DFT results

At the r2SCAN with HSE06 band edges level, Mg on Cu's site in YCuSe2 [P2/m] (in the growth that favours it most) (remark: further charges may be stable) shows a formation energy with the Fermi level at midgap of 0.95 eV.
At the DFT (r2SCAN) level, the V(O)⁰ defect in Cu₃Nb₂O₈ [P1̄, No. 2] (Wyckoff position 2i (0.36, 0.74, 0.37), O-rich limit) shows a defect formation enthalpy ΔH_f of 2.75 eV.
At the r2SCAN+U level, the (100) surface of AgMo3O6(PO4)2 [P21/m] (ending in Ag over O, from the bulk band edges) shows an electron affinity of 4.86 eV.
According to hybrid DFT (HSE06), the O(F) defect in BaSnF₆ [R3̄, No. 148] has a charge-state transition level (2+/1+) referenced to the VBM of 1.15 eV, a charge-state transition level (2+/1+) under the CBM of 6.70 eV, a charge-state transition level (1+/0) referenced to the VBM of 1.99 eV, a charge-state transition level (1+/0) under the CBM of 5.85 eV, a charge-state transition level (0/1−) referenced to the VBM of 4.59 eV and a charge-state transition level (0/1−) under the CBM of 3.26 eV.
At the r2SCAN with HSE06 band edges level, C on N's site in antiperovskite Ca3BiN [Pm-3m] shows a number of unpaired spins in charge state +1 of 2, a number of unpaired spins in charge state 0 of 1 and a number of unpaired spins in charge state -1 of 0.00.
At the r2SCAN with HSE06 band edges level, the V(Mo) defect in MoN₂ [P6₃/mmc, No. 194] (remark: further charges may be stable) shows a ZPL for capture of a valence-band hole (initial charge state -2) of 0.82 eV, a reorganisation energy λ for hole capture by a centre of charge -2 of 0.06 eV, a peak emission energy E_em for hole capture at charge -2 (if radiative) of 0.76 eV and a FWHM at 300 K of the luminescence from hole capture by a centre of charge -2 of 0.13 eV.
At the hybrid DFT (HSE06) level, interstitial H in Sc2WO6 [P42/mnm] (remark: further charges may be stable) shows a charge-state transition level (1+/0) referenced to the VBM of 3.37 eV and a charge-state transition level (1+/0) under the CBM of 0.56 eV.
According to DFT (r2SCAN), a dilute Si dopant in VCr₂C [Cmcm, No. 63] (remark: it replaces V; with a chemical potential of -1.2 eV for the replaced atom) has a solution energy relative to the elemental solute of 0.11 eV.
At the r2SCAN+rVV10 with HSE06 band edges level, the Sn(S) defect in berndtite (SnS₂) [P3̄m1, No. 164] (remark: further charges may be stable) shows a charge-state transition level (4+/2+) referenced to the VBM of 1.47 eV, a charge-state transition level (4+/2+) under the CBM of 0.85 eV, a charge-state transition level (2+/0) referenced to the VBM of 1.76 eV, a charge-state transition level (2+/0) under the CBM of 0.56 eV, a charge-state transition level (0/1−) referenced to the VBM of 2.27 eV and a charge-state transition level (0/1−) under the CBM of 0.05 eV.
At the DFT (r2SCAN) level, diffusion of interstitial Al in bixbyite In₂O₃ (triply positive) (remark: this method missed its lab check) shows an activation energy for 3D migration of 1.59 eV.
At the r2SCAN with HSE06 band edges level, the Cl(O) defect in Ba₄Sn₃O₁₀ [I4/mmm, No. 139] (Wyckoff position 4e at (0, 0, 0.21)) shows a charge-state transition level (1+/0) referenced to the VBM of 3.11 eV and a charge-state transition level (1+/0) under the CBM of 0.01 eV.
According to r2SCAN with HSE06 band edges, the Hᵢ defect in 4H-SiC (growth conditions most conducive to defect formation) has a defect formation energy ΔH_D,q (q = +1, E_F = E_V) of 1.35 eV, a defect formation energy ΔH_D,q (q = 0, E_F = E_V) of 3.75 eV and a defect formation energy ΔH_D,q (q = -1, E_F = E_V) of 5.00 eV.
According to hybrid DFT (HSE06), Mg₃CdS₄(210) [P4̄3m, No. 215] (terminated by half a layer of Mg, with 2 S beneath, from the bulk band edges) has an electron affinity of 3.20 eV.
At the r2SCAN with HSE06 band edges level, the Cl(O) defect in CrVO4-type InPO₄ (8f lattice site located at 0, 0.25, 0.06) shows a number of unpaired spins in charge state +1 of 0.00, a number of unpaired spins in charge state 0 of 1 and a number of unpaired spins in charge state -1 of 0.00.
According to r2SCAN+rVV10, the V(Al)⁰ defect in wurtzite AlSb (Al-rich) has a defect formation enthalpy ΔH_f of 2.84 eV.
At the DFT (r2SCAN) level, Al₃TiN₄(100) [Pm3̄m, No. 221] (Al₂N₂-terminated, with AlTiN₂ beneath) shows a workfunction of 2.34 eV.
At the DFT (r2SCAN) level, the (111) surface of Ba7Ir6O19 [C2/m] (ending in O over Ba, from the bulk band edges) shows an E_vac − E_VBM of 3.02 eV.
At the r2SCAN+U level, MnGa₂F₆(111̄) [C2/c, No. 15] (terminated by F (out of GaF₄), with Ga, GaF₃ (out of GaF₄) and F beneath) shows a displacement of surface fluorine atoms away from the middle of the slab of -0.72 Å.
At the r2SCAN+U level, CoMnV₄O₁₂(011̄) [P1, No. 1] (terminated by 2 O, with MnV₂O₂ beneath and, on the other side, terminated by 2 O, with CoV₂ beneath) shows a mean specific surface energy of 0.51 J m-2, an E − E_VBM of occupied surface states of 0.12 eV and an azimuthally averaged mean surface stress (tensile > 0) of -0.8 N/m.
At the DFT (r2SCAN) level, the (011) surface of YAg2CuF8 [P-1] (ending in half a plane of Cu over F) shows an isotropic surface stress f (tensile positive) of 1.3 N/m.
At the DFT (r2SCAN) level, α-MnAs(0001) (terminated by half a layer of As, with Mn beneath) shows a μ_loc (topmost Mn atoms) of 3.85 μB.
According to r2SCAN with HSE06 band edges, Sr on Ag's site in AgMoO2(PO4) [P21/c] (site 4e at 0.08 0.21 0.13) (remark: further charges may be stable) has a ZPL for capture of a valence-band hole (initial charge state 0) of 2.43 eV, a reorganisation energy λ for hole capture by a centre of charge 0 of 0.68 eV, a mean energy of the phonons coupled to hole capture by a centre of charge 0 of 86 meV, a crossing-point barrier for nonradiative multiphonon hole capture by the center in charge state 0 of 1.12 eV, a peak emission energy E_em for hole capture at charge 0 (if radiative) of 1.75 eV and a FWHM at 300 K of the luminescence from hole capture by a centre of charge 0 of 0.59 eV.
According to hybrid DFT (HSE06), CaCrP₂O₇(101) [P1̄, No. 2] (terminated by half a layer of O, with Cr beneath, from the bulk band edges) has an E_vac − E_VBM of 6.17 eV.
According to DFT (r2SCAN), Mg₃Nb₂O₈(110) [C2/m, No. 12] (terminated by half a layer of Mg, with O, O, Mg and Nb beneath) has a displacement of surface magnesium atoms away from the middle of the slab of -0.39 Å.